Calculated properties

Nb₃F₁₄ (space group C2/m) by DFT (r2SCAN) => energy difference ΔE = E(AFM) − E(FM) with both states in the same structure -11.4 meV per magnetic atom, change in E_AFM − E_FM per 1% volume expansion 0.13 meV per magnetic atom, ratio of local moment magnitudes in the ferromagnetic state to those in the antiferromagnetic state 1.11
PbSnS3 (space group C2/m) by r2SCAN+rVV10 (remark: the crystal is unstable) => −ΔE_rxn for O₂ uptake 4.40 eV per molecule